DFT results

Task: estimate the r²SCAN result for MoN5Ta2W2 (P-6m2).
Answer: lattice constant a 2.898 Å and lattice constant c 14.40 Å

Q: What does MS1 give for a nanosheet of As2Se3 (diarsenic triselenide) (P-3m1) (2 layers)?
A: The electron effective mass is 0.10 m_e.

Q: What does HSE06 give for a zircon scandium orthovanadate(1 1 0) slab (7.2 Å film)?
A: The surface energy is 0.76 J/m2.

Task: estimate the LDA result for Cd incorporated on the Au sublattice (Cd_Au) in AgAuMg2 (Fm-3m) (1 in 16).
Answer: density of states within about 0.4 eV of the Fermi level 0.286 states/eV per atom

Task: estimate the GGA-PBEsol result for Ni incorporated on the Cu sublattice (Ni_Cu) in Cu2Mg3Y3Zn (P31m) (1 in 6).
Answer: substitution energy -0.30 eV

Task: estimate the GGA-PBEsol result for CoMoNbTi (F-43m).
Answer: density of states within about 0.4 eV of the Fermi level 0.702 states/eV per atom

Task: estimate the r²SCAN result for a neutral Li antisite on the S site (Li_S) in Li2SO4 (dilithium sulfate) (Cmcm) (42-atom cell).
Answer: calculated widest gap near the Fermi level 3.771 eV and calculated gap between filled and empty levels 1.407 eV

Task: estimate the BLYP result for Ba incorporated on the K sublattice (Ba_K) (next to 3 Bi and 6 K) in BiK2Rb (P-6m2) (1 in 12) (remark: doubtful: the moment doesn't fit the electron count, so bands are partly filled on this k-mesh).
Answer: net spin moment of the cell 0.750 μB and largest spin moment on one atom 0.093 μB